DFT results

formula, system, functional, remark, "log10 of the net turnover frequency in s⁻¹ at 150 °C, neglecting competing reactions", "log10 of the net turnover frequency in s⁻¹ at 250 °C, neglecting competing reactions", "log10 of the net turnover frequency in s⁻¹ at 350 °C, neglecting competing reactions"
bare Ru(0001) surface, "reaction [C4H7O2]* + Hf(NMe2)4 → NMe2* + [C4H7O2]Hf(NMe2)3* (Hf(NMe2)4 = tetrakis(dimethylamido)hafnium) at a full inhibitor layer of butanoic acid (bound by nPrCOOH → C4H7O2* + ½ H2; 6.3 per nm²), 1.57 nm² surface unit cell, gas-phase pressure of 10 Pa", transition-state theory on rev-vdW-DF2//r2SCAN+rVV10, "not checked against measurements; a surface atom is drawn up, over an unknown barrier; from a constrained structure, not a true saddle; its electronic state is in doubt; the final products' energy is unknown; with estimated vibrations", -110.6, -90.7, -77.2
amorphous HfO2 surface with an OH density of 6.7 nm⁻², "reaction O-H* + HfCl4 → O-HfCl3* + HCl at a full inhibitor layer of 2,2,6,6-tetramethyl-3,5-heptanedione (enol) (bound by Hthd + OH* → C11H19O2* + H2O; 1.7 per nm²), less one molecule per cell,, 1.19 nm² surface unit cell, gas-phase pressure of 10 Pa", transition-state theory on ωB97M-V//r2SCAN+rVV10, not checked against measurements; an unconfirmed saddle; one patch of a glass that a learned potential made; with estimated vibrations, 1.9, 4.0, 4.1
bare W(110) surface, "reaction HfI4 → HfI3* + I* at a full inhibitor layer of acetylacetone (enol) (bound by Hacac → C5H7O2* + ½ H2; 2.7 per nm²), less one molecule per cell,, 1.48 nm² surface unit cell, gas-phase pressure of 10 Pa", transition-state theory on rev-vdW-DF2//r2SCAN+rVV10, "not checked against measurements; the product can fall back, so it assumes a further step that takes 1 s; with estimated vibrations", -6.5, -5.1, -4.1
amorphous Ta2O5 with 4.7 OH per nm², "reaction [C4H9S]* + Ru(EtCp)2 → EtCp* + [C4H9S]Ru(EtCp) (Ru(EtCp)2 = bis(ethylcyclopentadienyl)ruthenium) at a full inhibitor layer of butanethiol (bound by BuSH + OH* → C4H9S* + H2O; 3.1 per nm²), 1.27 nm² cell, gas at 10 Pa", transition-state theory on ωB97M-V//r2SCAN+rVV10, "not checked against measurements; from a constrained structure, not a true saddle; one patch of a glass that a learned potential made; the separated products may be too high; the slab has a lower form; with estimated vibrations", -29.2, -24.1, -20.6